Simulation summary

Task: estimate the r²SCAN+rVV10 result for a free-standing (011) film of 8 cation layers cut from antipolar orthorhombic (Pbca) HfO2 (indexed on a 10.0 × 5.2 × 5.0 Å cell, with 6 H2O taken up on each face per 72 Å² cell) (remark: not checked against measurements).
Answer: avg. bond length of surface O (CN = 3) 2.12 Å, average Bader charge on surface O atoms bonded to 3 cations -1.31 e, average bond length of surface OH bonded to 1 metal atom 2.07 Å, average q_Bader of surface OH bound to 1 cation -0.69 e, average bond length d_avg between surface OH and its 2 coordinating cations 2.16 Å and average Bader charge of surface OH bonded to 2 cations -0.69 e